| Compound | System | Theory | Remark | Shortest Ni–N distance between the molecule and the surface (Ni in the molecule, N in the surface) [angstrom] | Shortest C–Ti distance between the molecule and the surface (C in the molecule, Ti in the surface) [angstrom] | Maximum Ni-C bond elongation upon adsorption [%] | net Bader charge on the adsorbed molecule [e] |
|---|---|---|---|---|---|---|---|
| bare TiN(100) | bis(cyclopentadienyl)nickel adsorbed, 1.16 nm² cell | r2SCAN+rVV10 | the adsorbed molecule has a nearly broken bond | 1.82 | 2.61 | 107 | -0.89 |